Simulation summary

CuIn2 [P-3m1] | GGA-PBEsol | density of states within about 0.2 eV of the Fermi level 0.330 states/eV per atom | mean Fermi velocity 11.17 10⁵ m/s
TaW2N3 [Amm2] | MACE-MPA-0 (machine-learned potential) | energy of formation -0.5 eV/atom